Computed values

Q: What does GGA-PBEsol give for SrFe$_{2}$O$_{6}$ [P-31m] (remark: not the ground state)?
A: The cell volume per atom is 12.3 Å³ per atom.

Q: What does SevenNet-l3i5 (machine-learned potential) give for CsAg$_{2}$Br$_{3}$ [Cmcm]?
A: The cell volume per atom is 37.4 Å³ per atom.

Q: What does PET-OMat-S (machine-learned potential) give for Hg$_{2}$Zn$_{3}$Se$_{2}$STe$_{2}$ [Cm]?
A: The cell volume per atom is 27.8 Å³ per atom.

Q: What does HSE give for CaHgO2 [P63/mmc]?
A: The cell volume per atom is 17.5 Å³ per atom.